Simulation summary

## wurtzite GaN (space group P63mc), Mn on Ga's site next to P on N's site, charge +2, spin 1, about C3v symmetry, nucleus: Ga with 4 N at 1.93 to 1.95 Å, 5.77 Å from the atom with the most spin, mean of 6 alike
hybrid DFT (HSE06) results
remark: the isotropic part lacks core polarization
Fermi contact term for ⁶⁹Ga: 1.95 MHz
⁶⁹Ga anisotropic hyperfine parameter b (A∥ = a + 2b): 0.13 MHz